Relaxed structures from a DFT study of an O vacancy near the interface of orthorhombic Hf0.5Zr0.5O2(100) on amorphous Al2O3

They can include metastable forms and reference structures, such as a clean host or a free molecule. Learned potentials proposed many of the starting structures, and made any amorphous part.

A reaction's end (Al54H2Hf25O180Zr25), relaxed in r2SCAN:
286
Lattice="11.3069 0 0 0.0483 11.343 0 0 0 24.4208" pbc="T T T"
O 7.107 3.955 0.041
O 6.196 1.59 0.077
O 1.379 3.404 0.143
O 3.62 8.178 0.111
O 7.521 8.692 0.118
O 4.48 10.778 0.09
O 4.69 4.476 0.209
O 8.616 6.117 0.151
O 10.078 10.079 0.384
O 8.967 2.17 0.477
O 11.123 6.442 0.51
O 1.8 10.983 0.529
Zr 6.417 11.093 0.93
Zr 4.137 6.381 1.046
Zr 1.902 1.647 1.126
Zr 8.86 4.251 1.138
Zr 11.092 8.312 1.228
Hf 5.535 3.036 1.446
Hf 1.071 5.06 1.405
Hf 9.865 0.616 1.54
Hf 7.541 7.209 1.501
Hf 3.244 9.731 1.453
O 3.779 1.816 1.793
O 8.161 10.944 1.962
O 10.646 4.026 2.056
O 1.539 8.594 2.063
O 5.92 6.161 2.222
O 9.432 7.917 2.418
O 0.404 1.134 2.489
O 2.786 5.636 2.521
O 5.081 10.208 2.465
O 7.3 3.407 2.554
O 6.057 1.211 2.689
O 3.855 7.994 2.726
O 1.624 3.391 2.769
O 8.362 5.666 2.788
O 10.563 10.271 2.856
O 0.361 6.4 3.093
O 7.083 8.533 3.104
O 2.635 10.932 3.119
O 9.38 1.76 3.207
O 4.863 3.931 3.209
Zr 4.338 0.642 3.712
Zr 8.791 9.66 3.704
Zr 11.136 2.891 3.773
Zr 2.102 7.429 3.783
Zr 6.577 5.127 3.86
Hf 7.544 1.843 4.064
Hf 3.059 4.085 4.104
Hf 9.869 6.372 4.07
Hf 5.313 8.655 4.08
Hf 0.794 10.896 4.09
O 3.154 2.019 4.614
O 0.923 8.857 4.643
O 7.698 11.115 4.619
O 9.986 4.337 4.652
O 5.421 6.612 4.69
O 0.129 1.276 5.125
O 2.394 5.823 5.127
O 9.197 8.096 5.093
O 4.67 10.391 5.118
O 6.92 3.529 5.183
O 5.783 1.304 5.358
O 1.29 3.553 5.398
O 8.077 5.833 5.378
O 3.535 8.128 5.374
O 10.344 10.372 5.427
O 8.824 2.021 5.822
O 4.325 4.288 5.836
O 11.107 6.565 5.813
O 6.604 8.848 5.804
O 2.067 11.079 5.831
Zr 1.929 1.787 6.399
Zr 8.731 4.085 6.41
Zr 4.208 6.366 6.405
Zr 10.985 8.635 6.4
Zr 6.488 10.905 6.384
Hf 9.963 0.615 6.72
Hf 5.477 2.874 6.735
Hf 0.946 5.144 6.722
Hf 7.746 7.421 6.712
Hf 3.245 9.698 6.734
O 6.065 6.252 7.244
O 3.768 1.707 7.282
O 10.565 3.983 7.3
O 1.515 8.585 7.294
O 8.298 10.817 7.305
O 0.436 1.109 7.736
O 2.712 5.658 7.718
O 7.242 3.41 7.763
O 9.504 7.953 7.777
O 5.032 10.198 7.796
O 6.128 1.153 8.023
O 1.593 3.387 8.044
O 8.437 5.67 7.995
O 3.88 7.954 7.992
O 10.627 10.204 8.033
O 9.378 1.772 8.475
O 4.877 3.967 8.488
O 0.35 6.291 8.457
O 7.144 8.504 8.458
O 2.664 10.8 8.495
Zr 4.365 0.587 9.038
Zr 6.603 5.156 9.017
Zr 2.094 7.398 9.005
Zr 11.091 2.865 9.053
Zr 8.82 9.721 9.085
Hf 0.806 10.818 9.299
Hf 7.581 1.865 9.405
Hf 3.073 4.007 9.358
Hf 9.857 6.411 9.357
Hf 5.359 8.579 9.397
O 5.338 6.534 9.816
O 3.155 1.965 9.916
O 0.892 8.812 9.928
O 10.08 4.391 10.018
O 7.674 11.181 9.956
O 2.398 5.733 10.245
O 0.159 1.187 10.306
O 7.005 3.591 10.358
O 9.257 8.126 10.455
O 4.699 10.334 10.5
O 8.044 5.879 10.551
O 10.273 10.445 10.637
O 5.699 1.361 10.709
O 1.288 3.476 10.711
O 3.486 8.063 10.651
O 6.734 8.892 11.009
O 8.88 2.042 11.135
O 4.327 4.23 11.214
O 11.08 6.645 11.193
O 2.072 10.914 11.188
Zr 1.857 1.562 11.538
Zr 4.059 6.271 11.628
Zr 8.626 4.159 11.679
Zr 11.024 8.78 11.68
Zr 6.46 10.88 11.683
Hf 0.765 5.082 11.839
Hf 7.828 7.398 11.954
Hf 9.994 0.648 12.146
Hf 3.358 9.544 12.104
Hf 5.3 2.753 12.225
O 5.881 6.802 12.325
O 8.389 10.707 12.65
O 3.408 1.968 12.747
O 10.487 4.157 12.685
O 2.313 5.865 12.759
O 1.471 8.529 12.804
O 0.343 1.675 12.901
O 7.048 3.441 12.971
O 8.32 5.734 13.109
O 11.092 10.39 13.136
O 6.109 0.934 13.217
O 5.162 9.818 13.179
O 9.667 8.179 13.28
O 3.791 7.678 13.38
O 9.351 2.064 13.83
O 7.304 8.268 13.803
Al 5.566 7.772 13.888
O 2.843 10.451 13.881
Al 10.951 2.995 13.998
Al 8.555 9.52 13.962
O 1.387 3.764 14.119
Al 2.114 7.127 14.071
O 4.414 3.745 14.163
Al 1.191 9.877 14.201
Al 2.913 2.786 14.266
Al 7.866 2.797 14.371
O 0.332 6.418 14.522
Al 6.444 0.344 14.834
Al 7.697 5.811 14.764
O 5.919 6.095 14.786
Al 10.269 7.506 14.934
Al 4.201 10.003 14.99
H 11.169 1.358 15.18
Al 4.488 5.14 15.202
O 7.85 10.548 15.247
O 1.733 8.411 15.297
O 8.033 4.196 15.448
Al 0.952 4.991 15.439
O 2.796 5.82 15.371
O 2.553 1.737 15.511
O 7.023 1.817 15.513
O 5.197 8.527 15.483
H 11.204 1.945 15.644
O 10.723 4.01 15.609
O 0.748 10.831 15.671
O 8.908 6.69 15.768
O 5.144 11.291 15.823
Al 1.794 0.64 16.548
O 3.192 10.08 16.523
Al 10.986 9.738 16.562
Al 9.321 4.033 16.683
O 4.472 4.859 16.957
Al 6.082 8.152 16.986
Al 2.279 8.673 16.968
Al 8.242 10.305 16.966
Al 7.366 1.98 17.208
O 9.123 2.327 17.246
O 1.207 5.228 17.246
O 7.827 8.65 17.332
O 6.63 6.477 17.424
O 9.864 10.845 17.421
Al 2.963 5.677 17.469
Al 4.405 11.031 17.517
O 0.565 1.307 17.729
Al 8.54 6.911 17.707
O 7.346 0.29 17.766
O 3.15 7.401 17.778
O 6.488 3.215 17.926
Al 5.969 4.855 17.909
O 0.784 9.148 17.855
O 5.306 9.418 17.919
O 2.882 0.643 17.966
O 8.925 5.101 18.016
Al 10.193 1.178 18.128
O 10.347 7.139 18.284
Al 0.25 5.849 18.612
O 5.124 0.29 19.032
Al 1.682 1.091 19.203
O 3.148 5.352 19.298
Al 0.085 8.329 19.332
Al 6.94 0.091 19.492
O 1.248 6.982 19.512
Al 5.007 9.231 19.619
O 10.208 2.066 19.718
O 1.681 2.851 19.742
O 5.895 4.949 19.674
O 7.984 6.848 19.717
O 10.848 4.714 19.754
Al 3.086 7.24 19.775
O 5.004 7.49 19.876
O 3.234 9.211 19.859
Al 9.046 5.142 19.954
O 0.561 11.191 20.015
O 8.762 0.135 20.085
O 9.86 8.904 20.143
Al 3.067 3.884 20.235
O 4.468 2.839 20.313
O 8.155 3.689 20.319
Al 6.319 6.474 20.345
Al 4.469 1.085 20.45
O 6.83 1.631 20.362
Al 0.073 3.176 20.386
O 6.443 9.988 20.354
Al 6.3 3.377 20.455
O 2.786 0.563 20.57
Al 8.619 1.954 20.626
Al 10.269 10.595 20.672
Al 2.07 10.249 20.768
O 0.851 8.93 20.99
Al 8.918 7.712 21.14
O 9.326 6.002 21.555
O 3.06 7.163 21.811
O 2.522 4.29 21.93
O 5.035 0.294 21.967
O 0.206 2.747 22.101
O 6.435 6.259 22.08
O 7.758 8.716 22.052
Al 6.35 10.289 22.104
O 6.238 3.52 22.27
O 8.745 2.052 22.396
O 0.472 6.347 22.439
Al 0.283 8.107 22.422
O 2.794 10.093 22.436
O 10.313 10.562 22.423
Al 2.134 5.895 22.638
O 5.311 8.895 22.563
Al 3.608 8.55 22.804
Al 1.787 2.971 22.896
O 9.877 7.983 22.911
Al 3.657 0.147 23.091
Al 6.601 7.779 23.118
Al 10.059 5.999 23.286
O 2.733 1.599 23.39
Al 7.292 2.485 23.38
Al 10.184 2.464 23.413
Al 6.052 4.976 23.395
Al 8.858 9.586 23.414
O 7.449 10.877 23.39
O 10.029 4.221 23.763
O 0.822 8.931 23.845
Al 0.256 10.676 23.828
O 11.145 1.099 24.233
O 5.917 6.682 24.332
O 2.414 5.833 24.371

A reaction's end (Al54H2Hf25O180Zr25), relaxed in r2SCAN:
286
Lattice="11.3069 0 0 0.0483 11.343 0 0 0 24.4208" pbc="T T T"
O 7.108 3.959 0.032
O 6.196 1.592 0.079
O 3.613 8.183 0.102
O 7.509 8.704 0.116
O 4.482 10.774 0.087
O 1.387 3.408 0.159
O 4.69 4.479 0.21
O 8.616 6.122 0.154
O 10.072 10.087 0.376
O 8.973 2.173 0.481
O 11.125 6.453 0.512
O 1.807 10.986 0.518
Zr 6.419 11.093 0.932
Zr 4.136 6.386 1.044
Zr 1.906 1.647 1.133
Zr 8.859 4.253 1.141
Zr 11.091 8.325 1.225
Hf 5.537 3.04 1.449
Hf 1.07 5.067 1.411
Hf 9.866 0.62 1.541
Hf 7.54 7.214 1.5
Hf 3.246 9.731 1.454
O 3.784 1.818 1.793
O 8.163 10.947 1.96
O 10.647 4.031 2.06
O 1.542 8.593 2.059
O 5.925 6.16 2.22
O 9.437 7.92 2.415
O 0.407 1.134 2.49
O 2.791 5.636 2.519
O 5.085 10.209 2.462
O 7.304 3.409 2.553
O 6.061 1.213 2.693
O 3.861 7.996 2.724
O 1.626 3.393 2.778
O 8.365 5.67 2.791
O 10.57 10.268 2.853
O 0.368 6.396 3.1
O 7.09 8.536 3.105
O 2.639 10.936 3.116
O 9.385 1.76 3.211
O 4.87 3.932 3.211
Zr 4.346 0.64 3.717
Zr 8.8 9.658 3.707
Zr 11.142 2.891 3.778
Zr 2.109 7.427 3.785
Zr 6.584 5.127 3.862
Hf 7.55 1.842 4.07
Hf 3.066 4.083 4.109
Hf 9.875 6.369 4.074
Hf 5.321 8.654 4.083
Hf 0.799 10.895 4.094
O 3.162 2.018 4.616
O 0.933 8.855 4.643
O 7.708 11.114 4.62
O 9.994 4.335 4.656
O 5.43 6.612 4.69
O 0.139 1.276 5.127
O 2.404 5.822 5.128
O 9.208 8.095 5.095
O 4.681 10.389 5.118
O 6.931 3.53 5.188
O 5.794 1.303 5.364
O 1.301 3.551 5.407
O 8.088 5.832 5.383
O 3.545 8.126 5.374
O 10.356 10.37 5.43
O 8.832 2.017 5.829
O 4.338 4.286 5.838
O 11.116 6.561 5.819
O 6.616 8.845 5.806
O 2.078 11.076 5.831
Zr 1.941 1.784 6.406
Zr 8.742 4.083 6.417
Zr 4.222 6.363 6.408
Zr 10.998 8.631 6.406
Zr 6.504 10.902 6.389
Hf 9.973 0.612 6.726
Hf 5.491 2.873 6.744
Hf 0.955 5.14 6.729
Hf 7.762 7.42 6.718
Hf 3.255 9.695 6.737
O 6.082 6.247 7.246
O 3.782 1.705 7.284
O 10.576 3.973 7.301
O 1.529 8.577 7.295
O 8.314 10.809 7.309
O 0.448 1.104 7.74
O 2.724 5.655 7.716
O 7.258 3.407 7.777
O 9.522 7.946 7.784
O 5.045 10.197 7.795
O 6.146 1.15 8.028
O 8.453 5.67 8.003
O 3.898 7.95 7.992
O 10.644 10.198 8.037
O 1.603 3.385 8.056
O 9.392 1.757 8.489
O 4.888 3.971 8.49
O 0.365 6.278 8.47
O 7.164 8.504 8.46
O 2.677 10.796 8.495
Zr 4.38 0.586 9.041
Zr 6.621 5.154 9.022
Zr 2.116 7.386 9.013
Zr 11.102 2.858 9.062
Zr 8.842 9.711 9.092
Hf 0.821 10.807 9.306
Hf 7.597 1.852 9.424
Hf 3.085 4.012 9.367
Hf 9.878 6.391 9.375
Hf 5.378 8.585 9.394
O 5.364 6.538 9.812
O 3.168 1.968 9.917
O 0.909 8.795 9.933
O 10.046 4.36 9.999
O 7.694 11.169 9.962
O 2.427 5.736 10.247
O 0.179 1.179 10.311
O 6.997 3.579 10.383
O 9.29 8.111 10.466
O 4.729 10.335 10.495
O 8.049 5.883 10.563
O 3.521 8.07 10.649
O 10.291 10.428 10.642
O 5.719 1.355 10.7
O 1.289 3.484 10.739
O 6.757 8.885 11.016
O 8.885 2.016 11.177
O 4.347 4.23 11.214
O 11.087 6.589 11.243
O 2.106 10.91 11.179
Zr 1.873 1.553 11.533
Zr 4.106 6.275 11.613
Zr 8.635 4.162 11.67
Zr 11.052 8.752 11.687
Zr 6.481 10.875 11.698
Hf 0.799 5.045 11.947
Hf 7.863 7.416 11.975
Hf 3.392 9.547 12.104
Hf 10.012 0.604 12.175
Hf 5.348 2.757 12.207
O 5.926 6.779 12.338
O 3.434 1.953 12.736
O 10.453 4.082 12.688
O 2.404 5.868 12.744
O 8.409 10.704 12.68
O 1.518 8.5 12.784
O 0.382 1.618 12.937
O 7.108 3.424 12.996
O 8.376 5.74 13.131
O 11.158 10.352 13.1
O 6.08 0.971 13.192
O 5.179 9.845 13.168
O 9.699 8.172 13.307
O 3.838 7.69 13.387
O 7.328 8.261 13.809
O 9.423 1.938 13.939
O 1.391 3.818 13.927
Al 5.604 7.748 13.898
O 2.857 10.448 13.892
Al 10.977 2.936 13.979
Al 2.16 7.118 14.036
Al 8.503 9.58 14.065
Al 2.895 2.81 14.202
O 4.424 3.715 14.173
Al 1.221 9.865 14.191
Al 7.924 2.723 14.377
O 0.362 6.274 14.379
Al 10.233 7.227 14.748
Al 6.256 0.425 14.838
Al 7.691 5.717 14.762
O 5.931 6.047 14.793
Al 4.172 9.953 15.027
Al 4.489 5.11 15.208
O 7.513 10.559 15.231
O 1.73 8.374 15.261
H 9.629 9.778 15.29
O 8.135 4.131 15.439
Al 1.006 4.915 15.404
O 2.787 5.771 15.357
O 6.94 1.863 15.505
O 2.264 1.953 15.498
O 5.223 8.511 15.478
O 10.829 3.84 15.616
O 8.898 6.631 15.733
O 0.717 10.836 15.651
O 4.892 0.053 15.801
H 10.793 8.238 15.939
Al 1.595 0.788 16.522
Al 10.947 9.82 16.597
O 3.208 9.956 16.559
Al 9.399 3.936 16.698
Al 8.166 10.326 16.864
O 4.458 4.858 16.965
Al 6.112 8.155 16.976
Al 2.216 8.626 16.96
Al 7.314 1.996 17.198
O 1.178 5.24 17.22
O 7.867 8.633 17.248
O 9.069 2.28 17.307
O 6.646 6.466 17.423
O 9.775 10.811 17.45
Al 2.942 5.659 17.475
Al 4.306 11.032 17.502
O 7.27 0.297 17.72
Al 8.558 6.886 17.671
O 0.412 1.307 17.76
O 3.122 7.379 17.773
O 2.763 0.657 17.871
Al 5.947 4.866 17.924
O 0.747 9.172 17.855
O 5.357 9.441 17.903
O 6.453 3.223 17.954
O 8.992 5.074 17.985
Al 10.056 1.103 18.277
O 10.322 7.149 18.3
Al 0.229 5.862 18.599
O 5.047 0.294 19.015
Al 1.611 1.096 19.175
O 3.12 5.349 19.297
Al 0.055 8.338 19.327
Al 6.892 0.113 19.436
O 1.233 7.001 19.493
Al 5.008 9.246 19.593
O 1.667 2.858 19.727
O 5.848 4.959 19.684
O 7.979 6.826 19.711
O 10.202 2.142 19.779
O 10.857 4.754 19.784
Al 3.073 7.25 19.758
O 3.229 9.22 19.837
O 8.821 0.205 19.922
O 5.002 7.505 19.861
Al 9.047 5.154 19.952
O 0.518 11.192 20
O 9.83 8.913 20.149
Al 3.052 3.883 20.234
O 4.448 2.833 20.311
O 8.116 3.722 20.312
Al 6.307 6.477 20.344
O 6.443 10.025 20.342
Al 4.417 1.083 20.445
O 6.829 1.626 20.352
Al 0.085 3.22 20.415
Al 6.272 3.379 20.442
O 2.739 0.564 20.52
Al 8.607 2.005 20.623
Al 2.053 10.249 20.747
Al 10.245 10.598 20.662
O 0.831 8.939 20.982
Al 8.903 7.708 21.142
O 9.313 6.004 21.566
O 3.046 7.174 21.798
O 2.516 4.297 21.928
O 4.999 0.301 21.956
O 7.741 8.716 22.043
O 0.216 2.767 22.122
O 6.418 6.266 22.079
Al 6.323 10.306 22.094
O 6.22 3.519 22.264
O 8.734 2.062 22.393
O 0.465 6.353 22.439
Al 0.272 8.111 22.415
O 2.781 10.104 22.417
O 10.272 10.582 22.411
O 5.296 8.905 22.548
Al 2.128 5.905 22.634
Al 3.593 8.559 22.795
Al 1.793 2.985 22.913
O 9.867 7.994 22.908
Al 3.641 0.144 23.104
Al 6.584 7.79 23.114
Al 10.053 6.004 23.291
O 2.734 1.606 23.387
Al 7.276 2.49 23.372
Al 10.18 2.47 23.414
Al 6.046 4.979 23.391
Al 8.842 9.592 23.407
O 7.432 10.884 23.373
O 10.028 4.226 23.767
O 0.812 8.945 23.831
Al 0.243 10.685 23.817
O 11.144 1.102 24.227
O 5.915 6.689 24.332
O 2.412 5.837 24.366

A reaction's end (Al54H2Hf25O180Zr25), relaxed in HSE06:
286
Lattice="11.3069 0 0 0.0483 11.343 0 0 0 24.4208" pbc="T T T"
O 6.203 1.595 0.092
O 7.106 3.96 0.06
O 3.62 8.169 0.12
O 7.544 8.66 0.103
O 4.475 10.781 0.093
O 1.375 3.388 0.156
O 4.698 4.489 0.223
O 8.626 6.097 0.169
O 10.073 10.066 0.398
O 8.959 2.18 0.475
O 11.131 6.448 0.514
O 1.793 10.987 0.526
Zr 6.401 11.112 0.938
Zr 1.901 1.636 1.126
Zr 8.862 4.246 1.145
Zr 4.141 6.378 1.051
Zr 11.094 8.3 1.231
Hf 1.072 5.057 1.41
Hf 9.858 0.615 1.547
Hf 5.532 3.04 1.458
Hf 7.548 7.207 1.503
Hf 3.237 9.731 1.454
O 3.767 1.827 1.802
O 8.143 10.958 1.961
O 10.64 4.046 2.071
O 1.524 8.614 2.076
O 5.915 6.188 2.236
O 9.438 7.924 2.423
O 0.402 1.147 2.486
O 2.784 5.649 2.519
O 5.073 10.22 2.462
O 7.293 3.417 2.562
O 6.041 1.222 2.702
O 3.841 8.007 2.734
O 1.614 3.405 2.781
O 8.355 5.669 2.795
O 10.535 10.301 2.877
O 0.365 6.422 3.09
O 7.086 8.55 3.095
O 2.635 10.953 3.112
O 9.382 1.783 3.199
O 4.867 3.957 3.208
Zr 4.33 0.641 3.715
Zr 8.776 9.661 3.702
Zr 11.133 2.896 3.771
Zr 2.096 7.435 3.782
Zr 6.575 5.133 3.858
Hf 7.546 1.848 4.069
Hf 3.059 4.091 4.108
Hf 9.87 6.376 4.073
Hf 5.313 8.655 4.08
Hf 0.79 10.9 4.095
O 3.176 2.031 4.624
O 7.72 11.124 4.63
O 10.006 4.347 4.665
O 5.439 6.622 4.703
O 0.94 8.867 4.655
O 0.138 1.288 5.117
O 2.4 5.834 5.12
O 9.204 8.109 5.09
O 4.68 10.396 5.11
O 6.925 3.54 5.177
O 5.797 1.302 5.367
O 1.302 3.555 5.403
O 8.086 5.835 5.378
O 3.544 8.129 5.378
O 10.37 10.375 5.446
O 8.836 2.042 5.815
O 4.334 4.31 5.834
O 11.117 6.586 5.808
O 6.617 8.868 5.795
O 2.083 11.102 5.823
Zr 1.933 1.793 6.395
Zr 8.733 4.09 6.405
Zr 4.21 6.371 6.401
Zr 10.988 8.64 6.401
Zr 6.493 10.906 6.382
Hf 9.963 0.623 6.72
Hf 5.475 2.879 6.733
Hf 0.945 5.151 6.72
Hf 7.745 7.428 6.71
Hf 3.243 9.706 6.732
O 3.761 1.731 7.293
O 10.56 4.006 7.309
O 6.06 6.278 7.252
O 1.508 8.614 7.308
O 8.293 10.842 7.315
O 0.437 1.125 7.723
O 7.241 3.423 7.746
O 2.709 5.68 7.705
O 9.505 7.967 7.771
O 5.03 10.215 7.784
O 6.119 1.164 8.028
O 1.59 3.401 8.044
O 8.431 5.682 7.989
O 3.872 7.966 7.992
O 10.618 10.217 8.041
O 7.152 8.53 8.449
O 9.387 1.794 8.468
O 4.886 3.988 8.482
O 0.358 6.315 8.45
O 2.671 10.822 8.488
Zr 4.365 0.592 9.034
Zr 11.095 2.871 9.042
Zr 6.607 5.16 9.006
Zr 2.095 7.404 8.998
Zr 8.821 9.728 9.082
Hf 0.811 10.816 9.298
Hf 7.587 1.863 9.401
Hf 3.081 4.006 9.356
Hf 9.859 6.418 9.351
Hf 5.362 8.578 9.392
O 5.355 6.538 9.818
O 3.177 1.973 9.926
O 0.91 8.82 9.94
O 10.109 4.404 10.023
O 7.689 11.184 9.965
O 2.414 5.74 10.231
O 0.176 1.195 10.287
O 7.04 3.602 10.328
O 9.258 8.137 10.447
O 8.058 5.879 10.538
O 4.708 10.341 10.488
O 3.498 8.062 10.646
O 10.288 10.445 10.64
O 5.712 1.364 10.713
O 1.299 3.479 10.699
O 6.733 8.899 11.002
O 8.896 2.053 11.126
O 4.338 4.238 11.219
O 11.083 6.663 11.18
O 2.085 10.933 11.185
Zr 1.854 1.572 11.524
Zr 4.055 6.275 11.62
Zr 8.628 4.155 11.661
Zr 11.024 8.783 11.678
Zr 6.457 10.878 11.675
Hf 0.755 5.088 11.815
Hf 7.815 7.393 11.941
Hf 9.995 0.649 12.146
Hf 3.353 9.542 12.103
Hf 5.282 2.742 12.239
O 5.87 6.805 12.318
O 8.382 10.714 12.65
O 10.485 4.167 12.673
O 2.302 5.871 12.74
O 3.387 1.976 12.751
O 1.468 8.534 12.798
O 0.345 1.683 12.882
O 7.056 3.416 12.948
O 8.305 5.724 13.088
O 11.095 10.388 13.134
O 6.09 0.916 13.213
O 5.159 9.806 13.165
O 9.666 8.184 13.273
O 3.787 7.67 13.374
O 9.364 2.061 13.819
O 7.304 8.259 13.787
Al 5.565 7.767 13.88
Al 8.546 9.516 13.948
O 2.848 10.435 13.885
Al 10.953 3.005 13.983
O 1.382 3.766 14.117
Al 2.108 7.121 14.064
O 4.407 3.739 14.17
Al 1.193 9.87 14.204
Al 2.901 2.789 14.272
Al 7.875 2.787 14.355
O 0.328 6.418 14.521
Al 7.696 5.803 14.747
Al 6.44 0.329 14.828
O 5.917 6.085 14.779
Al 10.268 7.507 14.929
Al 4.203 9.982 14.992
H 11.185 1.364 15.167
Al 4.483 5.139 15.204
O 7.847 10.53 15.243
O 1.722 8.402 15.293
O 8.04 4.188 15.425
Al 0.947 4.991 15.435
O 2.789 5.812 15.363
O 2.546 1.755 15.527
O 7.043 1.797 15.494
O 5.214 8.517 15.478
H 11.206 1.949 15.638
O 10.722 4.005 15.602
O 0.758 10.825 15.678
O 8.904 6.684 15.753
O 5.142 11.277 15.82
O 3.212 10.037 16.523
Al 1.773 0.659 16.55
Al 10.99 9.732 16.563
Al 9.316 4.028 16.67
O 4.468 4.87 16.958
Al 6.093 8.147 16.983
Al 2.27 8.655 16.965
Al 8.245 10.298 16.961
Al 7.37 1.974 17.192
O 9.125 2.324 17.242
O 1.202 5.224 17.243
O 7.835 8.642 17.327
O 6.634 6.474 17.427
O 9.865 10.841 17.415
Al 2.955 5.667 17.479
Al 4.398 11.009 17.514
O 0.555 1.307 17.742
Al 8.543 6.899 17.699
O 7.356 0.287 17.765
O 3.135 7.387 17.787
O 6.494 3.222 17.876
Al 5.969 4.853 17.906
O 0.779 9.13 17.854
O 5.317 9.405 17.929
O 2.859 0.603 17.96
O 8.931 5.094 18.007
Al 10.182 1.172 18.131
O 10.342 7.128 18.289
Al 0.243 5.839 18.611
O 5.121 0.302 19.013
Al 1.674 1.067 19.209
O 3.137 5.333 19.304
Al 0.082 8.316 19.334
Al 6.928 0.089 19.487
O 1.241 6.968 19.516
Al 5.006 9.203 19.625
O 10.199 2.053 19.723
O 10.845 4.696 19.749
O 5.899 4.929 19.673
O 7.984 6.827 19.724
O 1.679 2.827 19.757
Al 3.077 7.226 19.779
O 5.002 7.466 19.882
O 3.237 9.188 19.868
Al 9.045 5.133 19.952
O 0.557 11.175 20.027
O 8.754 0.126 20.093
Al 3.059 3.869 20.248
O 9.862 8.889 20.151
O 4.464 2.83 20.337
O 8.151 3.681 20.323
Al 6.32 6.453 20.35
Al 4.468 1.073 20.446
O 6.823 1.629 20.36
Al 0.068 3.16 20.388
O 6.418 9.996 20.361
Al 6.299 3.372 20.484
O 2.788 0.539 20.564
Al 8.612 1.944 20.631
Al 10.261 10.58 20.679
Al 2.071 10.228 20.771
O 0.849 8.917 20.994
Al 8.918 7.697 21.146
O 9.332 5.991 21.555
O 3.057 7.151 21.821
O 2.506 4.281 21.938
O 5.024 0.29 21.971
O 7.755 8.711 22.043
O 0.197 2.742 22.106
O 6.436 6.251 22.086
Al 6.335 10.283 22.113
O 6.249 3.52 22.292
O 8.741 2.049 22.402
Al 0.274 8.104 22.428
O 2.793 10.078 22.439
O 10.302 10.542 22.431
O 0.472 6.346 22.453
Al 2.13 5.889 22.648
O 5.31 8.883 22.569
Al 3.608 8.538 22.81
Al 1.774 2.963 22.905
O 9.869 7.969 22.911
Al 3.645 0.138 23.091
Al 6.606 7.771 23.118
Al 10.06 5.993 23.291
O 2.718 1.589 23.395
Al 7.307 2.492 23.405
Al 10.178 2.463 23.417
Al 6.059 4.978 23.411
Al 8.849 9.57 23.418
O 7.425 10.855 23.412
O 10.03 4.218 23.777
Al 0.238 10.667 23.837
O 0.807 8.927 23.855
O 11.125 1.089 24.238
O 5.922 6.679 24.338
O 2.422 5.82 24.378
